With r2SCAN meta-GGA, we obtain for Ti2MoC3 [Pnma, no. 62] an average volume per atom of 10.2 Å^3/atom. With r2SCAN meta-GGA, we obtain for TaCo3B2 [P21/m, no. 11] an average volume per atom of 9.7 Å^3/atom. Calculations on MoMn3AlAs4 [Ama2, no. 40] with r²SCAN+rVV10 yield an average volume per atom of 18.0 Å^3/atom. Calculations on B5AsN4 [P-3m1, no. 164] with r²SCAN+rVV10 yield an average volume per atom of 10.4 Å^3/atom. With r²SCAN+U, we obtain for Y3MnO6 [P21/c] an average volume per atom of 13.6 Å^3/atom. With r2SCAN meta-GGA, we obtain for BaMg3O4 [Aem2, no. 39] an average volume per atom of 12.6 Å^3/atom. Calculations on YRh(BO3)2 [P2/c] with r2SCAN meta-GGA yield an average volume per atom of 10.4 Å^3/atom. With r2SCAN meta-GGA, we obtain for CaVO3F [Pnma, no. 62] an average volume per atom of 11.8 Å^3/atom. Calculations on Sn2NbTe6 [P-1, no. 2] with r²SCAN+rVV10 yield an average volume per atom of 31.0 Å^3/atom. With r²SCAN+rVV10, we obtain for Mn3AlAs3 [Cm, no. 8] an average volume per atom of 18.6 Å^3/atom. With r²SCAN+rVV10, we obtain for RbBeSb [Pnma, no. 62] an average volume per atom of 30.9 Å^3/atom. Calculations on LiMn2In [F-43m, no. 216] with r2SCAN meta-GGA yield an average volume per atom of 16.4 Å^3/atom.